[r2SCAN on r2SCAN+rVV10 geometries] amorphous SiO2 with 4.1 OH groups/nm², adsorbed product of the step O-H* + BCl3 → O-BCl2* + HCl, 0.69 nm⁻² coverage (remark: one small patch, and a learned potential made the glass; the surface is metastable, as it has a lower form; the product may have lower forms): change in the vacuum energy level from the adsorbate-free to the adsorbate-covered surface = 0.34 eV
[r2SCAN on r2SCAN+rVV10 geometries] (0001) surface of β-Si3N4 with NH2 and NH coverages of 6.0 and 6.0 nm⁻², intact adsorbed SnCl4, 0.67 nm⁻² coverage: change in the vacuum energy level from the adsorbate-free to the adsorbate-covered surface = 1.44 eV
[r2SCAN on r2SCAN+rVV10 geometries] amorphous Al2O3 with 7.2 OH per nm², intact adsorbed InCl3, coverage 0.90 per nm² (remark: one small patch, and a learned potential made the glass; the surface is metastable, as it has a lower form; a bond of the surface opens): change in the vacuum energy level from the adsorbate-free to the adsorbate-covered surface = 1.10 eV
[r2SCAN on r2SCAN+rVV10 geometries] Si(100)-(2×1), with one OH and one H on each dimer, and every OH on the same side of the row, intact adsorbed aniline, coverage 0.85 per nm²: change in the vacuum energy level from the adsorbate-free to the adsorbate-covered surface = -0.23 eV